Within r2SCAN meta-GGA, Sc₃PtAu₂In₃ (P6̄2m) is found to have a bulk modulus of 108 GPa.

Within r2SCAN meta-GGA, Ba3Pd2Ge4 (C2/m) is found to have a bulk modulus of 54 GPa.

Within r2SCAN+rVV10, C5H8LiNO4 (P1) is found to have a bulk modulus of 35 GPa.

Sc2ZrRu3Ge3 (Amm2) was studied in r2SCAN meta-GGA, where its bulk modulus equals 169 GPa.

Ag₆TaVS₈ (P4̄m2) was studied in r2SCAN+rVV10, where its bulk modulus equals 26 GPa.

Within r2SCAN meta-GGA, Ba₇Rh(BO₃)₆ (R3̄) is found to have a bulk modulus of 71 GPa.

Within r2SCAN+rVV10, MgAl2S4 (R-3m) is found to have a bulk modulus of 43 GPa.

Pd₆SiSb₂ (P6̄2m) was studied in r2SCAN meta-GGA, where its bulk modulus equals 142 GPa.

AgCuPSe₄ (I4̄) was studied in r2SCAN+rVV10, where its bulk modulus equals 34 GPa.

Sr₂MgSnS₅ (Cmc2₁) was studied in r2SCAN meta-GGA, where its bulk modulus equals 44 GPa.

Within r2SCAN+rVV10, Cs₄PbU₃S₁₂ (Im3̄m) is found to have a bulk modulus of 53 GPa.

Within r2SCAN meta-GGA, Y2CS (R-3m) is found to have a bulk modulus of 110 GPa.

Within r2SCAN meta-GGA, ZrPS (Immm) is found to have a bulk modulus of 120 GPa.

Within r2SCAN meta-GGA, Ti₆VIr₅ (Cmmm) is found to have a bulk modulus of 230 GPa.

Within r2SCAN meta-GGA, V₄Mo₂Cr₃ (P3̄m1) is found to have a bulk modulus of 141 GPa.

Within r2SCAN meta-GGA, Zr₃Rh₂CuAl₃ (P6̄2m) is found to have a bulk modulus of 151 GPa.